Simulation summary

crystal & space group & method & remark & result \\
\hline
stannite-type SnZnAg₂S₄ & - & DFT (PBEsol) & - & elastic stiffness c44 26.15 GPa; Hill-averaged Poisson ratio 0.370; vL (polycrystal) 4.306 km/s; S-wave velocity of the polycrystalline material 1.957 km/s; Debye temperature derived from elastic moduli 233.6 K \\
Ca2ScAuO6 & Fm-3m & DFT (PBEsol) & without LO-TO splitting & maximum zone-center phonon frequency (no LO-TO splitting) 834 cm⁻¹ \\
FeSc₃O & Pm3̄m & PET-OMat-S (machine-learned potential) & - & vL (polycrystal) 6.530 km/s; S-wave velocity of the polycrystalline material 3.865 km/s; Debye temperature derived from elastic moduli 491.7 K \\
GeH3Cl & Cmc21 & DFT-LDA & - & lowest q = 0 optical phonon frequency ν_opt (minus sign if imaginary) 58.32 cm⁻¹ \\